First-principles data

At the TASK level, interstitial H near the interface of Si3N4 on Si(001) (1.3 Å into the amorphous Si3N4 from interface 2, bonded to 1 N at charge +1, bonded to 1 Si at charge -1) (remark: one site in one model; shallow levels aren't counted; its depth differs with its charge) shows a most stable defect charge state with the Fermi energy at the top of the silicon valence band of 1 e and a charge state of lowest formation energy at the Si conduction band minimum of -1 e. At the TASK level, H interstitial close to the Si(001)/Si2N2O interface (host a-Si2N2O, depth from interface 2: 4.3 Å, bonded neighbors: 1 N at q = +1, 2 Si at q = -1) (remark: one site in one model; shallow levels aren't counted; its depth differs with its charge) shows a most stable defect charge state with the Fermi energy at the top of the silicon valence band of 1 e and a charge state of lowest formation energy at the Si conduction band minimum of -1 e. At the TASK level, an O vacancy near an interface of the Hf0.5Zr0.5O2/SiO2/Si(001) stack (2.8 Å into the amorphous Hf0.5Zr0.5O2 from interface 3, the second interface of SiO2 with Hf0.5Zr0.5O2, at a site bonded to 1 Hf + 3 Zr) (remark: one site in one model; shallow levels aren't counted; the defect moves or rebonds away from this site; a lower structure may be missing) shows a most stable defect charge state with the Fermi energy at the top of the silicon valence band of 2 e and a charge state of lowest formation energy at the Si conduction band minimum of 0.00 e. According to TASK, a V_Si defect near SiO2-covered Si(001) (model 3) (Si side of interface 1, d = 3.4 Å) (remark: one site in one model; shallow levels aren't counted; a nearby site is lower; a lower state of another sort isn't counted; includes a wider rearrangement of the stack) has a most stable defect charge state with the Fermi energy at the top of the silicon valence band of 0.00 e and a charge state of lowest formation energy at the Si conduction band minimum of -1 e. At the HSE06 level, a vacant O site with H introduced at the defect near the boundary between Al2O3 and (001)-oriented Si (0.2 Å into the amorphous Al2O3 from interface 1, the upper (001) face of Si against Al2O3) (remark: one site in one model; shallow levels aren't counted; its depth differs with its charge) shows a most stable defect charge state with the Fermi energy at the top of the silicon valence band of 1 e and a charge state of lowest formation energy at the Si conduction band minimum of -1 e. At the HISS level, a regular Si-Si bond with added 2 H near the interface of Si4O5N2 on Si(001) (Si side of interface 1, d = 1.0 Å) (remark: one site in one model; shallow levels aren't counted) shows a most stable defect charge state with the Fermi energy at the top of the silicon valence band of 2 e and a charge state of lowest formation energy at the Si conduction band minimum of 0.00 e. According to TASK, a near-interface Si dangling bond with three Si neighbours in Al:HfO2/SiO2/Si(001) (top interface SiO2/Si(001), no. 1, 0.7 Å on the Si side) (remark: one site in one model; shallow levels aren't counted) has a most stable defect charge state with the Fermi energy at the top of the silicon valence band of 0.00 e and a charge state of lowest formation energy at the Si conduction band minimum of -1 e. According to r2SCAN, a Si dangling bond (three Si back bonds) near the interface of Al2O3/SiO2/Si(001) (0.7 Å into the silicon from its lower (001) interface with SiO2 (interface 4)) (remark: one site in one model; shallow levels aren't counted) has a most stable defect charge state with the Fermi energy at the top of the silicon valence band of 0.00 e and a charge state of lowest formation energy at the Si conduction band minimum of -1 e. At the HISS level, a Si dangling bond back-bonded to three Si atoms near the HfO2/Si(001) interface (0.7 Å into the silicon from its lower (001) interface with HfO2 (interface 2)) (remark: one site in one model; shallow levels aren't counted) shows a most stable defect charge state with the Fermi energy at the top of the silicon valence band of 1 e and a charge state of lowest formation energy at the Si conduction band minimum of -1 e. At the HISS level, Si dangling bond back-bonded to two Si and one O near the interface of the ZrO2/SiO2/Si(001) stack (0.5 Å into the silicon from its lower (001) interface with SiO2 (interface 4)) (remark: one site in one model; shallow levels aren't counted) shows a most stable defect charge state with the Fermi energy at the top of the silicon valence band of 1 e and a charge state of lowest formation energy at the Si conduction band minimum of 0.00 e.